Pb2NiWO6 (Fm-3m): theory against experiment

### Lattice constant a
| source | value | notes |
|---|---|---|
| r²SCAN | 7.947 Å | calculated |
| PBE+U | 8.056 Å | calculated |
| measured | 7.977 Å | cubic form |